Calculated properties

formula & symmetry & theory & minimum Sn–Se interatomic distance [Å] & minimum Sn–Cl interatomic distance [Å] \\
\hline
monoclinic Cl$_2$Se$_2$Sn$_3$ & C2/m & r2SCAN+rVV10 & 2.77 & 2.82 \\